Calculated properties

Rb2Sn2O5 (space group P4/mmm) was studied in SevenNet-0 (machine-learned potential), where its average volume per atom equals 17.0 Å³ per atom.
Within r2SCAN, Fe2CoNi (space group P4/mmm, tetragonal) (+0.5% biaxial strain in the (001) plane) is found to have an electronic density of states near the Fermi level (within about 0.2 eV) of 0.846 states/eV per atom, a mean magnitude of the group velocity on the Fermi surface of 3.477 10⁵ m/s, a spin polarisation near the Fermi level of -69.38 % and a largest local spin magnetic moment μ_spin of 3.258 μ_B.